| compound | space group | case | functional | remark | result |
|---|---|---|---|---|---|
| precursor complex for the gas-phase RhCl(CO)2 + SiCl2 → Rh(SiCl3)(CO)2 insertion | - | multiplicity = 1 | ωB97M-V//ωB97X-D3(BJ) | not checked against measurements | enthalpy relative to the separated reactants at 298 K -143.4 kJ mol⁻¹ |
| SiO2(101) (α-cristobalite, single SiOH: 4.9 nm⁻²) | - | N atom (in C7H20HfN3; bonded to H, C and Hf; accepting an H bond from O) of the adsorbed product of the step O-Hf(NEtMe)3* + MeNH2 → O-Hf(NHMe)(NEtMe)2* + HNEtMe (earlier: Hf(NEtMe)4 binds at O-H and loses NEtMe as HNEtMe), surface concentration Γ = 0.61 nm⁻² | PBEsol ΔSCF on r2SCAN+rVV10 geometries | not checked against measurements; the product may have lower forms | core-level N 1s binding-energy shift (relative to N bonded to 2 H and C in gaseous MeNH2) -1.74 eV |
| (2×1)-reconstructed Ge(100) surface with each dimer atom capped by a single H | - | ordered monolayer of the alkyne C14H26 (Ge-H* + R-C≡CH → Ge-CH=CHR*, R = dodecyl), 3.13 molecules/nm², 1 per cell | rev-vdW-DF2 | this kind of calculation missed its lab check; such tilts were far too large | chain tilt angle from the surface normal 58 deg |
| Mo native oxide (a-MoO3 model, OH density 4.1 nm⁻²) versus a-HfO2 (OH density 6.7 nm⁻²) | - | initial uptake of MoO2Cl2 with no inhibitor, precursor supplied at 10 Pa | transition-state theory on optB88-vdW//r2SCAN+rVV10 (no better than guessing on published processes) | r2SCAN+rVV10 missed its lab check on sticking probabilities; first steps on ideal surfaces, not a film's selectivity; one patch of a glass that a learned potential made; the limits are for a further step that takes 1 s or no time; this approach missed its lab check on selectivity; uptake on oxidised Mo is rough | lower-bound log₁₀ uptake-rate ratio, oxidised Mo/HfO2, at 250 °C -5.5; lower-bound log₁₀ uptake-rate ratio, oxidised Mo/HfO2, at 400 °C -5.2; lower-bound log₁₀ uptake-rate ratio, oxidised Mo/HfO2, at 550 °C -4.9; upper limit of lg(R_Mo,ox/R_HfO2) at T = 250 °C -1.3; upper limit of lg(R_Mo,ox/R_HfO2) at T = 400 °C -2.0; upper limit of lg(R_Mo,ox/R_HfO2) at T = 550 °C -2.3 |
| amorphous In-Ga-Zn oxide (In:Ga:Zn = 1:3:2) | - | In atom (bonded to 5 O and 1 H; to 5 O without the defect; 1.79 Å from the defect) at an O vacancy holding two H (charge 0; as two H on metals; the missing O was bonded to 2 In, 1 Ga and 1 Zn; nearest metals In at 1.6 Å, Ga at 1.8 Å, Zn at 2.7 Å, In at 3.3 Å and Ga at 3.8 Å) | DFT (r2SCAN) | such values missed their lab check, which had only other elements; a learned potential made the glass; the structure isn't a minimum in HSE06; includes a lasting rearrangement of the glass | ¹¹⁵In NQCC (C_Q) 206 MHz; asymmetry parameter η of the electric field gradient tensor 0.44 |
| first transition state in the aqueous cleavage of the Ge-Si bond of Ge(OSiH3)3-SiH3 (a cluster model of SiGe under its native oxide) by HF2⁻ | - | 3 further explicit waters, etchant at 1 mol/L, associative path; at this point: Ge-F forms and 2 H transfers | ωB97M-V/SMD//B3LYP-D4 | - | Wiberg bond order (WBO) of the germanium–silicon bond to the leaving group 0.91; IAO partial charge of the central Ge 1.30 e; leaving Si atom charge (IAO) 0.47 e; Wiberg bond index of the forming Ge–F bond 0.08 |
| polar Pca2₁ HfO2 containing La on 12.5% of cation sites together with compensating O-site vacancies on 3.12% of O sites | - | fully relaxed, single Hf28La4O62 SQS | DFT (r2SCAN) | not checked against measurements | unit-cell parameter a 5.289 Å; lattice parameter b 5.107 Å; lattice parameter c 5.160 Å |
| 4H-SiC | P63mc | interstitial Ir, net spin 1 μB at charge +2 and 0 μB at charge +1, in a metastable form at charge +2 | HISS | one charge is never the lowest (negative U); such values missed their lab check | Franck–Condon shift dFC in charge state +2, from the geometry of charge state +1 0.46 eV; Huang–Rhys factor in charge state +2, starting from the geometry of charge state +1 12; 1D effective phonon energy ħΩ, charge +2, +2/+1 CCD 32 meV; Franck–Condon shift dFC in charge state +1, from the geometry of charge state +2 0.52 eV; Huang–Rhys factor in charge state +1, starting from the geometry of charge state +2 12; 1D effective phonon energy ħΩ, charge +1, +2/+1 CCD 38 meV |
| wurtzite Al0.75Sc0.25N doped with 8.33% Ga on the cation sites | - | (0001) film, +1% biaxial strain, one Al32Sc12Ga4N48 SQS, single-domain | DFT-PBEsol | not checked against measurements | C11 299 GPa; C12 137 GPa; C13 124 GPa; C33 207 GPa; C44 101 GPa |
| elementary step SiH2OH* + * → SiHOH* + H* on Mo(110) | - | - | optB88-vdW//rev-vdW-DF2 | not checked against measurements | reaction energy for separately adsorbed reactants and products -0.42 eV |
| monoclinic La5Ru2 | C2/c | r2SCAN-optimized geometry with lattice parameters b < c < a | PBEsol + Boltzmann transport with a constant mean free path | the same calculation in r2SCAN missed its lab check | apparent carrier conc. n_Hall at 295 K (from magnitude of avg. RH) 4.41 ×10²² cm⁻³; Hall mobility at 295 K divided by the mean free path in nm 0.490 cm² V⁻¹ s⁻¹ |
| Pca2_1 ZrO2 (011) slab in vacuum (8 cation layers) | - | polar axis along c, under -3% biaxial strain, 1 OH⁻ adsorbed on the positive surface and 1 H⁺ on the negative surface per 36 Å² cell | LDA on r2SCAN+rVV10 geometries | not checked against measurements; it may have no barrier to the lower form; only metastable | E_surf (mean of both faces, relative to the equally strained crystal and free H2O at 0 K) 1.2 J/m^2; energy relative to the bulk monoclinic (P21/c) phase without strain and free H2O at 0 K 398.2 meV per cation |
| (0001) face of ruthenium with 25% of its hcp hollows filled by oxygen in a 2×2 superstructure | - | surface Ru atom (bonded to O and 9 Ru, and to Cl of the adsorbate; 1.1 Å below the adsorbate-free surface's top heavy atom; one of 4 alike) beside reacted PCl3 (split into ClP (on O and Ru) and 2 × Cl (on Ru)), surface concentration Γ = 0.99 nm⁻² | r2SCAN on r2SCAN+rVV10 geometries | other products may be lower | ground-state Bader charge of Ru 0.31 e; q_Bader(Ru) with the core hole (hole charge included) 0.00 e; spread of initial-state Ru 3d5/2 binding-energy shifts over like sites (maximum minus minimum) 0.08 eV |
| neutral complex [Ta(CH3O3S)(OH)4(H2O)] in water | - | distorted octahedral, singlet, ligand bound by 1 sulfuryl O; ligand, in any protonation state: methanesulfonate | ωB97M-V/SMD//B3LYP-D4 with no outer waters | - | Wiberg bond order from Ta to the ligand's sulfuryl O 0.42; minimum Ta–OH Wiberg bond order 0.89; highest Wiberg bond index (WBI) between Ta and a hydroxide ligand 0.98; Ta–O(H2O) WBI 0.29 |
| amorphous InGaZnO4 with a surface OH density of 6.9 nm⁻² | - | In atom (in C10H14InO4; bonded to 4 O, and to 2 O of the surface) of the adsorbed product of the step O-H* + In(acac)3 → O-In(acac)2* + Hacac, surface concentration Γ = 0.86 nm⁻² | PBEsol ΔSCF on r2SCAN+rVV10 geometries | its lab check passed, but had no case like this; one small patch, and a learned potential made the glass; the surface is metastable, as it has a lower form; the product may have lower forms | binding energy offset of the indium 3d5/2 photoemission peak from the substrate's own peak 0.54 eV |
| beta-silicon nitride | - | Si on the N site, lowest-energy configuration for each charge state | DFT (r2SCAN) | not checked against measurements | trace of the relaxation volume tensor for q = +1, EF at the VBM 15.6 Å3; ΔV_rel (q = +1, EF = EC) 17.9 Å3; sensitivity of the defect formation energy to biaxial tensile strain in the (001) plane, charge state +1, electron chemical potential at the VBM -669 meV/%; first derivative of the defect formation energy with respect to tensile strain, [100] uniaxial stress, q = +1, Fermi level pinned at the top of the valence band -193 meV/% |